First-principles data

r2SCAN on r2SCAN+rVV10 geometries predicts that a surface Hf atom (bonded to 7 O; 1.4 Å below the surface's top heavy atom; one of 3 alike) of bare monoclinic-phase HfO₂ (1̄11) substrate has a Bader charge on Hf in the ground state of 2.62 e and a Bader charge on Hf in the core-hole state, including the charge of the hole of 2.76 e.
r2SCAN on r2SCAN+rVV10 geometries predicts that a Hf atom (in CH3Cl2HfO; bonded to O and 2 Cl, and to 2 O of the surface) of the adsorbed product of the step O-HfCl3* + MeOH → O-HfCl2(OMe)* + HCl (earlier: HfCl4 binds at O-H and loses Cl as HCl) on α-cristobalite SiO2(101) with 4.9 single silanols per nm² (coverage 0.61 per nm²) (remark: the product may have lower forms) has a Bader charge on Hf in the ground state of 2.51 e, a Bader charge on Hf in the core-hole state, including the charge of the hole of 2.60 e and an increase in the adsorbate's Bader electron population with the core hole (an overestimate of the charge transfer) of 0.28.
DFT (r2SCAN) predicts that a Hf atom (bonded to 5 O at 2.05 to 2.26 Å, 1 Al at 3.07 Å and 1 Ti at 3.16 Å; 2.1 Å into the amorphous HfO2 from the electrode's outer plane) in a stack of metal-insulator-metal stack (amorphous HfO₂, Ti₃AlC(001) electrodes) (remark: one small model of the interface; the stack's own moments are left out) has a Bader charge on Hf in the ground state of 1.89 e and an electron gain on the core-hole atom in bands within about 1 eV of the Fermi level of 0.81.
DFT (r2SCAN) gives substitutional F on the O site adjacent to substitutional C on the O site in monoclinic ordered Hf₀.₅Zr₀.₅O₂ (Pc, monoclinic) (polar orthorhombic structure, (001) planes alternately occupied by hafnium and zirconium, -3 charge state, first oxygen site having 2 Hf neighbors at 2.12–2.24 Å and 2 Zr at 2.15–2.26 Å, the second having 2 Hf at 2.04–2.13 Å and 1 Zr at 2.17 Å) an atoms-in-molecules (AIM) charge of one hafnium atom 1.5 Å from the defect's center of 2.49 e, an atoms-in-molecules (AIM) charge of one oxygen atom 1.9 Å from the defect's center of -1.35 e, an atoms-in-molecules (AIM) charge of one oxygen atom 2.0 Å from the defect's center of -1.35 e, an atoms-in-molecules (AIM) charge of one hafnium atom 2.4 Å from the defect's center of 2.51 e, an atoms-in-molecules (AIM) charge of one zirconium atom 2.5 Å from the defect's center of 2.04 e and an atoms-in-molecules (AIM) charge of one oxygen atom 2.9 Å from the defect's center of -1.31 e.
r2SCAN+rVV10 gives one Hf atom on free-standing pristine hexagonal bilayer SiO2 (where it lands) a net Bader charge of Hf of 1.76 e, a Hirshfeld spin population of Hf, N↑ − N↓ of 1.14 μ_B, a net spin moment of 2 μ_B, a d_min(Hf–O) of 1.97 Å and a d_min(Hf–Si) of 2.74 Å.
DFT (r2SCAN) gives a Hf atom (bonded to 4 O at 1.96 to 2.29 Å and 1 Ta at 3.16 Å; 3.0 Å into the monoclinic HfO2(001) from the electrode's outer plane) in a stack of m-phase HfO₂(001) contacted on both sides by TaN(001) (remark: one small model of the interface; the stack has a lower, rebuilt form) a Bader charge on Hf in the ground state of 2.14 e and an electron gain on the core-hole atom in bands within about 1 eV of the Fermi level of 0.78.
r2SCAN on r2SCAN+rVV10 geometries gives a Hf atom (in Cl3Hf; bonded to 3 Cl, and to 2 O of the surface) of the adsorbed product of the step O-H* + HfCl4 → O-HfCl3* + HCl on hydroxylated rutile SnO2(110), with 4.7 terminal OH and 4.7 bridging OH per nm² (coverage 0.78 per nm²) (remark: the product may have lower forms) a Bader charge on Hf in the ground state of 2.46 e, a Bader charge on Hf in the core-hole state, including the charge of the hole of 2.52 e and an increase in the adsorbate's Bader electron population with the core hole (an overestimate of the charge transfer) of 0.40.
r2SCAN on r2SCAN+rVV10 geometries gives a Hf atom (in C9H17HfN2; bonded to 2 N and 5 C, and to Si of the surface) of the adsorbed product of the step Si-H* + HfCp(NMe2)3 → Si-Hf(C5H5)(NMe2)2* + HNMe2 on H/Si(100)-(2×1) (1 ML, one H per dimer atom) (at a coverage of 0.85/nm²) (remark: the product may have lower forms) a Bader charge on Hf in the ground state of 2.11 e, a Bader charge on Hf in the core-hole state, including the charge of the hole of 1.91 e and an increase in the adsorbate's Bader electron population with the core hole (an overestimate of the charge transfer) of 0.45.
DFT (r2SCAN) predicts that a Hf atom (bonded to 6 O at 1.96 to 2.25 Å; 3.5 Å into the monoclinic HfO2(001) from the electrode's outer plane) in a stack of m-phase HfO₂(001) contacted on both sides by TaC(001) (remark: one small model of the interface) has a Bader charge on Hf in the ground state of 2.64 e.
DFT (r2SCAN) predicts that a vacant Zn site adjacent to substitutional Hf on the In site in monoclinic InGaZnO₄ (indium gallium zinc oxide) (P2/m, monoclinic) (Ga and Zn ordered in rows, charge -1, on the In site with 6 O at 2.17 to 2.23 Å, atom: Hf with 7 O at 1.99 to 2.43 Å, part of the defect) has a ground-state Bader charge of Hf of 2.63 e.
DFT (r2SCAN) gives Hf replacing Ti at the peak of the γ-surface path for a 1/2[11̄0] displacement on (110) in cubic TiN (titanium(III) nitride) (Fm3̄m, cubic) a net atomic charge of Hf from Bader analysis, site nearest the fault plane of 2.07 e, a dNN(Hf), site closest to fault plane of 2.055 Å, a QTAIM charge of Hf at a site remote from the fault of 2.19 e, a dNN(Hf) far from the fault of 2.152 Å and a defect relaxation volume away from the fault, in the bulk-like region of 5.1 Å³.
DFT (r2SCAN) gives Hf_Ti substitutional defect in amorphous TiN (averaged over the different sites) (remark: a learned potential made the glass) a net Bader charge of Hf of 2.02 e, a Bader region volume of the Hf atom of 12.3 Å³, a magnetic moment of the hafnium atom, m(Hf) of 0.0 μ_B and a nearest-neighbor distance of Hf of 2.10 Å.
r2SCAN on r2SCAN+rVV10 geometries predicts that a Hf atom (bonded to 4 Cl, and to 2 N of the surface) of intact adsorbed HfCl4 on bare AlN(101̄0) surface (at a coverage of 1.08/nm²) has a Bader charge on Hf in the ground state of 2.34 e.
r2SCAN on r2SCAN+rVV10 geometries predicts that a Hf atom (bonded to 4 N, and to O and Ir of the surface) of intact adsorbed Hf(NMe2)4 on Ir(111), with a quarter layer of O in fcc hollows (2×2) (coverage 0.98 per nm²) has a Bader charge on Hf in the ground state of 2.36 e, a Bader charge on Hf in the core-hole state, including the charge of the hole of 2.28 e and an increase in the adsorbate's Bader electron population with the core hole (an overestimate of the charge transfer) of 0.79.
r2SCAN on r2SCAN+rVV10 geometries predicts that a Hf atom (in C9H24HfN3; bonded to 3 N, H and 2 C, and to N of the surface) of the adsorbed product of the step Hf(NEtMe)4 → Hf(NEtMe)3* + NEtMe* on pristine β-Si₃N₄(0001) (at a coverage of 0.67/nm²) (remark: the surface is metastable, as it has a lower form; the product may have lower forms) has a Bader charge on Hf in the ground state of 2.31 e.
r2SCAN on r2SCAN+rVV10 geometries gives a Hf atom (in C6H18HfN3; bonded to 3 N, and to 3 Al of the surface) of the adsorbed product of the step Hf(NMe2)4 → Hf(NMe2)3* + NMe2* on bare Al(111) slab (at a coverage of 0.91/nm²) (remark: the product may have lower forms) a Bader charge on Hf in the ground state of 1.94 e, a Bader charge on Hf in the core-hole state, including the charge of the hole of 1.38 e and an increase in the adsorbate's Bader electron population with the core hole (an overestimate of the charge transfer) of 1.33.